| crystal | space group | system | method | remark | ¹⁴N nuclear quadrupole coupling constant [MHz] | Voronoi spin population of the atom [electrons] |
|---|---|---|---|---|---|---|
| monoclinic zirconium dioxide | P2$_{1}$/c | nitrogen-tantalum pair (NO–TaZr), charge +1, spin 1/2, on the O site with 3 Zr at a mean 2.09 Å, about C1 symmetry, nucleus: N with 1 Ta at 2.03 Å and 2 Zr at 2.18 to 2.25 Å, part of the defect and with the most spin | r2SCAN on HSE06 geometries | this charge is never the stable one | 6.04 | 0.817 |
| wurtzite gallium nitride | - | ruthenium substituting for gallium (RuGa), charge 0, spin 1/2, about Cs symmetry, nucleus: N with 3 Ga at 1.91 to 1.95 Å and 1 Ru at 2.03 Å, 2.03 Å from the atom with the most spin, mean of 2 alike | r2SCAN on HSE06 geometries | - | -0.57 | 0.072 |
| h-boron nitride | P6$_{3}$/mmc | beryllium-carbon pair (BeB–CN), at the measured lattice, charge +1, spin 1/2, about Cs symmetry, nucleus: N with 3 B at 1.44 to 1.45 Å, 2.49 Å from the atom with the most spin, mean of 2 alike | r2SCAN on HSE06 geometries | - | 0.30 | 0.043 |
| wurtzite AlN | P63mc | Ge on Al's site next to a vacancy of N, charge -3, spin 1/2, about Cs symmetry, nucleus: N with 4 Al at 1.80 to 2.14 Å, 3.0 Å from the atom with the most spin | r2SCAN on HSE06 geometries | - | -0.49 | 0.022 |
| rutile SnO2 | P42/mnm | N on O's site next to N on O's site, charge +2, spin 1, about C1 symmetry, nucleus: N with 1 N at 1.28 Å and 3 Sn at 2.24 to 2.41 Å, part of the defect, 1.28 Å from the atom with the most spin | r2SCAN on HSE06 geometries | - | 1.29 | 0.739 |
| sinoite (disilicon dinitride oxide) | - | carbon-nitrogen pair (CN–NO), charge -1, spin 1/2, about C1 symmetry, nucleus: N with 2 Si at 1.62 Å, part of the defect, 2.76 Å from the atom with the most spin | r2SCAN on HSE06 geometries | - | 0.84 | 0.106 |
| β-silicon nitride | - | silicon-titanium pair (SiN–TiSi), charge +2, spin 3/2, on the N site with 3 Si at a mean 1.74 Å, about Cs symmetry, nucleus: N with 3 Si at 1.72 to 1.76 Å, 3.34 Å from the atom with the most spin, mean of 2 alike | r2SCAN on HSE06 geometries | the ground state is unsure | -2.32 | 0.041 |